Computed values

crystal, symmetry, case, theory, result
YWC2, Pnma, "(110) surface, 5.8 Å film", r²SCAN, average nearest-neighbor distance 2.048 Å; distance between the top and bottom atomic planes of the slab 4.958 Å; shortest interatomic distance d_min 1.834 Å
ZrTi2Te4, C2/m, -, GGA-PBEsol, electronic density of states near the Fermi level (within about 0.2 eV) 0.667 states/eV per atom
Ni₄S, P-42₁c, "(001) slab, slab thickness = 5.0 Å", r²SCAN, electronic density of states near the Fermi level (within about 0.2 eV) 1.249 states/eV per atom
Ca₂LaBiO₆, R-3, -, r²SCAN+D3(BJ)-ATM, V/N 15.3 Å^3/atom
Au₂Cu₂Sn, P4/mbm, "(100) slab, slab thickness = 3.5 Å", HSE, theoretical Eg 0.00 eV
ScPdP, Pnma, "(001) slab, slab thickness = 3.7 Å", HISS, electron affinity 3.48 eV
PtCoO₂, R-3m, "phosphorus incorporated on the oxygen sublattice (P_{O}), 1 of 14 replaced", HSE, electronic density of states near the Fermi level (within about 0.4 eV) 0.106 states/eV per atom
HfNi2Si2, I4/mmm, "W substituting for Hf, 1 in 9", HSE12s, electronic density of states near the Fermi level (within about 0.4 eV) 0.317 states/eV per atom